First-principles data

amorphous HfO2 with 6.7 OH per nm², reaction MoCl5 → MoCl4* + Cl* at a full inhibitor layer of bis(dimethylamino)dimethylsilane (bound by SiMe2(NMe2)2 + H* → SiC4H12N* + C2H7N; 1.7 per nm²), 1.19 nm² cell, gas at 10 Pa / transition-state theory on HSE06-D3(BJ)//r²SCAN+rVV10 (remark: not checked against measurements; a higher saddle may lie on the way; a surface atom is drawn up, over an unknown barrier; an unconfirmed saddle; one patch of a glass that a learned potential made; with estimated vibrations) / log k_b (base 10, backward reaction, s⁻¹) at 400 °C -2.9
NiAl(110) (clean surface), reaction Hf(NMe2)4 → C8H23HfN4* + H* (by C-H scission; Hf(NMe2)4 = tetrakis(dimethylamido)hafnium) at a full inhibitor layer of aniline (bound by aniline → C6H6N* + ½ H2; 4.3 per nm²), less one molecule per cell,, 0.92 nm² slab cell, gas phase at 10 Pa / transition-state theory on rev-vdW-DF2//r²SCAN+rVV10 (remark: not checked against measurements; a product has no bond to the surface, and might desorb; with estimated vibrations) / log k_b (base 10, backward reaction, s⁻¹) at 250 °C 7.0
TiN(100) (clean surface), reaction MoCl5 → MoCl5* (between the inhibitors) at a full inhibitor layer of benzotriazole (bound by benzotriazole → C6H4N3* + ½ H2; 5.0 per nm²), less one molecule per cell,, 1.78 nm² slab cell, gas phase at 10 Pa / transition-state theory on r²SCAN+rVV10 (remark: not checked against measurements; from a constrained structure, not a true saddle; the top may be a constrained point on the way into the layer; with estimated vibrations) / log k_b (base 10, backward reaction, s⁻¹) at 400 °C -2.0
amorphous Ta2O5 with 4.7 OH per nm², reaction [C4H9S]* + MoCl5 → Cl* + [C4H9S]MoCl4 at a full inhibitor layer of butanethiol (bound by BuSH + OH* → C4H9S* + H2O; 3.1 per nm²), 1.27 nm² cell, gas at 10 Pa / transition-state theory on optB88-vdW//r²SCAN+rVV10 (remark: not checked against measurements; a higher saddle may lie on the way; from a constrained structure, not a true saddle; in the adsorbed product the ligand only bridges to the surface; one patch of a glass that a learned potential made; the products lie above the transition state; the slab has a lower form; with estimated vibrations) / log k_b (base 10, backward reaction, s⁻¹) at 400 °C 12.7
clean Ru(0001), reaction Hf(NMe2)4 → C8H23HfN4* + H* (by C-H scission; Hf(NMe2)4 = tetrakis(dimethylamido)hafnium) at a full inhibitor layer of hexafluoroacetylacetone (enol) (bound by Hhfac → C5HO2F6* + ½ H2; 2.5 per nm²), 1.57 nm² slab cell, gas phase at 10 Pa / transition-state theory on rev-vdW-DF2//r²SCAN+rVV10 (remark: not checked against measurements; a product has no bond to the surface, and might desorb; the inhibitors move aside, over an unknown barrier; with estimated vibrations) / log k_b (base 10, backward reaction, s⁻¹) at 250 °C 1.1
bare W(110), reaction [C4H10O3P]H* + MoO2Cl2 → [C4H10O3P]MoOCl2(OH)* at a full inhibitor layer of butylphosphonic acid (bound by BuPO3H2 → PC4H10O3* + ½ H2; 5.4 per nm²), 1.48 nm² cell, gas at 10 Pa / transition-state theory on optB88-vdW//r²SCAN+rVV10 (remark: not checked against measurements; with estimated vibrations) / log k_b (base 10, backward reaction, s⁻¹) at 400 °C 11.2
clean Mo(110), reaction MoO2Br2 → MoO2Br* + Br* at a full inhibitor layer of bis(dimethylamino)dimethylsilane (bound by SiMe2(NMe2)2 → SiC6H17N2* + ½ H2; 2.0 per nm²), 1.54 nm² slab cell, gas phase at 10 Pa / transition-state theory on optB88-vdW//r²SCAN+rVV10 (remark: not checked against measurements; from a constrained structure, not a true saddle; the inhibitors move aside, over an unknown barrier; the rate leaves out the wait in a deeper state, so may be far too fast; the top may be a constrained point on the way into the layer; with estimated vibrations) / log k_b (base 10, backward reaction, s⁻¹) at 400 °C -11.0 / log10 of the fraction of impinging molecules that react at 400 °C 0.0
amorphous Al₂O₃ with 7.2 OH/nm², reaction C6H5S* + H2 → PhSH + H* at a full inhibitor layer of benzenethiol (bound by PhSH + OH* → C6H5S* + H2O; 2.7 per nm²), 1.11 nm² slab cell, gas phase at 10 Pa / transition-state theory on r²SCAN+rVV10 (remark: this method missed its lab check on layers' densities and losses; a higher saddle may lie on the way; one patch of a glass that a learned potential made; the reference surface relaxed to a lower form; the slab has a lower form) / log k_b (base 10, backward reaction, s⁻¹) at 250 °C 8.9 / log10 of the fraction of impinging molecules that react at 250 °C -15.2